HSE06 with spin-orbit coupling where it matters, over all directions predicts that NbMo2O6 (space group P42/mnm) (remark: without spin-orbit coupling) has a mean electron effective mass of 0.87 m_e.
r2SCAN, without spin-orbit coupling, over all directions predicts that RaSiO3 (space group Pm-3m) has a mean electron effective mass of 0.19 m_e.
HSE06 with spin-orbit coupling where it matters, over all directions gives Sc2In4O9 (space group P-3c1) (carriers: electrons) a mean electron effective mass of 0.33 m_e.
HSE06 with spin-orbit coupling where it matters predicts that BiSb3Te6 (space group R3m) has a mean electron effective mass of 0.15 m_e.
r2SCAN, without spin-orbit coupling, over all directions predicts that rock-salt MgO has a mean electron effective mass of 0.37 m_e.
r2SCAN, without spin-orbit coupling, over all directions gives SrTa2Sb2O9 (space group I4/mmm) a mean electron effective mass of 0.58 m_e.
r2SCAN, without spin-orbit coupling, over all directions predicts that SiTeS (space group P-1) has a mean electron effective mass of 0.74 m_e.
r2SCAN, without spin-orbit coupling, over all directions predicts that Sr2Sn3O8 (space group P63mc) has a mean electron effective mass of 0.37 m_e.
r²SCAN predicts that ordered ZnSe0.25S0.75 (space group R3m) has a mean electron effective mass of 0.19 m_e.
r2SCAN, without spin-orbit coupling, over all directions predicts that Cu3TaTe2Se2 (space group Cmm2) has a mean electron effective mass of 1.05 m_e.